Pb-doped tetragonal (P42/nmc) Hf0.5Zr0.5O2 with Pb on 6.25% of cation sites and compensating vacancies on 3.12% of O sites, unstressed, disorder represented by a single Hf15Zr15Pb2O62 quasirandom cell
functional: r2SCAN+rVV10
remark: the tetragonal cell is distorted, and is tetragonal only on average
mean Bader charge of Pb: 1.40 e
mean Bader charge of Hf: 2.73 e
mean Bader charge of Zr: 2.69 e
mean Bader charge of O: -1.36 e